Calculated properties

Compound & Symmetry & Case & Functional & Remark & ⁶⁹Ga isotropic hyperfine coupling [MHz] & Anisotropic part (A∥ − a$_{iso}$)/2 of the ⁶⁹Ga hyperfine interaction [MHz] \\
\hline
wurtzite GaN & P63mc & Ru on Ga's site, charge -1, spin 2, about Cs symmetry, nucleus: Ga with 4 N at 1.90 to 1.97 Å, 3.16 Å from the atom with the most spin, mean of 2 alike & DD-PBE0 on HSE06 geometries & the ground state is unsure; the isotropic part lacks core polarization & 8.78 & 0.70 \\